We ran r2SCAN with a full core hole on an O atom (neighbours Ga at 1.92 Å (which has 4 O), Zn at 1.97 Å (4 O), In at 2.13 Å (5 O), Zn at 2.25 Å (5 O); 2.48 Å from the defect) at an O vacancy (charge 0; the missing O was bonded to 3 In and 1 Ga; nearest metals Ga at 1.8 Å, In at 2.0 Å, In at 2.3 Å, In at 2.6 Å and Ga at 3.6 Å) in amorphous InGaZnO4 (1 eV broadening, energy scale calibrated to ZnO's measured peak) (remark: such values missed their lab check; a learned potential made the glass; it may ionize in a larger cell) and found that its oxygen K-edge XAS onset (0.25 Mb cross-section threshold) is 531.58 eV, its O K-edge XAS centroid (528–548 eV) is 538.65 eV, its O K-edge NEXAFS peak position (1st of 3) is 532.7 eV, its O K-edge photoabsorption peak location (no. 2 of 3) is 534.4 eV and its O K-edge absorption peak energy (3rd of 3 peaks) is 540.3 eV.